- ZnBi₂O₆ (C2, monoclinic): DFT-r2SCAN volume per atom 13 Å3/atom
- CdSe (Fm-3m), +1.8% shear strain between [110] and [001]: DFT-PBEsol density of states N(E) averaged over approximately EF ± 0.2 eV 0.309 states/eV per atom, average Fermi velocity 4.165 10⁵ m/s, energy relative to the unstrained structure 0.535 meV atom⁻¹, σ_shear 0.454 GPa
- NaErTe₂ (R-3m, rhombohedral): DFT-PBEsol E_f -1.2 eV per atom
- CSi₅ (R32, rhombohedral), +1% biaxial strain in the (0001) plane, other dimensions held: SevenNet-0 (machine-learned potential) energy relative to the unstrained structure 2.363 meV atom⁻¹, avg. in-plane stress (+ = tension) 2.265 GPa